Simulation summary

Au3Sc2Ca (space group P4/mmm, No. 123) by PET-MAD-S 1.6 (machine-learned potential) -> elastic constant C44 33.90 GPa, ν (Hill average) 0.308, longitudinal wave speed cL in a polycrystal 3.603 km/s, aggregate shear-wave velocity VS 1.898 km/s, θD from elastic constants 229.6 K
Al2CaTe2Se2 (space group Pnc2, No. 30), constrained to the SrAl2Te2Se2 lattice by r2SCAN -> ε∞ (isotropic average) 5.746, n∞ (orientational average) 2.397
Zn2HgS3 (space group P63mc, No. 186) by Stillinger-Weber (force field) -> elastic constant C44 21.69 GPa, ν (Hill average) 0.358, longitudinal wave speed cL in a polycrystal 4.700 km/s, aggregate shear-wave velocity VS 2.211 km/s, θD from elastic constants 266.6 K
Al2Ga2N2PAs (space group Fmm2) by WC -> enthalpy of formation -0.52 eV/atom
Li3H3As2 (space group Pm, No. 6) by PET-OMat-S (machine-learned potential) (remark: without LO-TO splitting) -> maximum zone-center phonon frequency (no LO-TO splitting) 2060 cm-1
ZrYBa2O6 (space group C2/m, No. 12), ε_biax = +2.4% in the (001) plane by MACE-MPA-0 (machine-learned potential) -> frequency of the lowest Γ-point optical mode (negative values denote imaginary frequencies) 23.97 cm-1
CsNa2P (space group Pmmn) by PET-OMAD-S (machine-learned potential) -> enthalpy of formation -0.29 eV/atom
Bi2Ni (space group C2/m, No. 12), at 0.5 GPa by SG4 -> near-Fermi-level density of states (DOS, window half-width ≈ 0.2 eV) 0.445 states/eV per atom
SnNiIn (space group F-43m, No. 216) by HSEsol (remark: without LO-TO splitting) -> maximum zone-center phonon frequency (no LO-TO splitting) 188 cm-1
AlIn2PSb2 (space group P3m1, No. 156) by r2SCAN -> frequency of the lowest Γ-point optical mode (negative values denote imaginary frequencies) 35.37 cm-1
scheelite-type calcium selenate by PBEsol -> enthalpy of formation -1.74 eV/atom; vs lab value: CaSeO4 (phase not stated): formation enthalpy = -265.25 kcal/mol (298 K)
Rb3KI8 (space group Cm) by r2SCAN -> enthalpy of formation -1.31 eV/atom
BAl4As4Sb (space group I-4m2, No. 119) by PBEsol -> frequency of the lowest Γ-point optical mode (negative values denote imaginary frequencies) 52.54 cm-1
Ni3Cd2Si (space group R-3m, No. 166) by PBEsol -> near-Fermi-level density of states (DOS, window half-width ≈ 0.2 eV) 0.403 states/eV per atom
TaRb2SBr5 (space group I4mm, No. 107) by TASK (remark: doubtful) -> harmonic mean of the directional hole effective masses 1.469 mₑ
In2Zn5S8 (space group I-4m2, No. 119) by PBEsol -> K0 58 GPa
In2Ir2Sr (space group I4/mmm, No. 139) by PET-OMat-S (machine-learned potential) -> elastic constant C44 21.59 GPa, ν (Hill average) 0.383, longitudinal wave speed cL in a polycrystal 3.559 km/s, aggregate shear-wave velocity VS 1.553 km/s, θD from elastic constants 183.6 K
SnCdTl2Te4 (space group I-42m, No. 121) by HSE06 -> computed minimum vertical band gap 0.501 eV
GaRhSr (space group P4/nmm, No. 129), ε_biax = +0.75% in the (001) plane by MACE-MPA-0 (machine-learned potential) -> strain-induced change in total energy 0.717 meV/atom, mean in-plane stress σ∥ (positive = tensile) 0.613 GPa
AlIrCoTa (space group Pmmm, No. 47) by MACE-MPA-0 (machine-learned potential) -> enthalpy of formation -0.50 eV/atom
LaCu4Pd (space group F-43m) by LDA -> enthalpy of formation -0.26 eV/atom
Ni4TiGe3 (space group Im-3m) by optB86b-vdW -> near-Fermi-level density of states (DOS, window half-width ≈ 0.2 eV) 0.733 states/eV per atom
NbTa3C2 (space group Pm, No. 6) by PBEsol (remark: without LO-TO splitting) -> maximum zone-center phonon frequency (no LO-TO splitting) 683 cm-1
Li2PbGeSeS3 (space group Cm) by PBEsol -> average electron effective mass 0.36 mₑ
Sr2Si2AsP3 (space group C2) by HSE06 -> enthalpy of formation -0.75 eV/atom
CuAgPd (space group P3m1, No. 156) by EAM (force field) -> K0 141 GPa
La2NiZn (space group Amm2) by r2SCAN -> near-Fermi-level density of states (DOS, window half-width ≈ 0.2 eV) 0.893 states/eV per atom, Fermi velocity averaged over the Fermi surface 2.475 10⁵ m/s
ZrTiGe (space group P4/nmm, No. 129), constrained to the TiVGe lattice by r2SCAN+rVV10 (remark: doubtful: the average over energy may be far from the value at the Fermi level itself, and can even change the other way) -> near-Fermi-level density of states (DOS, window half-width ≈ 0.2 eV) 0.528 states/eV per atom
HgMgS2 (space group R-3m, No. 166), at 2 GPa by HSE06 -> volume change -4.360 %
Pt2CdSi2 (space group C2/m, No. 12), constrained to the MgPt2Si2 lattice by rev-vdW-DF2 -> near-Fermi-level density of states (DOS, window half-width ≈ 0.2 eV) 0.335 states/eV per atom
PtMgPb3Te5 (space group R3m, No. 160) by PET-OMat-S (machine-learned potential) -> K0 46 GPa
BaNiF6 (space group R-3m), +2% uniaxial strain along [1-100], other dimensions held by WC -> computed bandgap energy 1.43 eV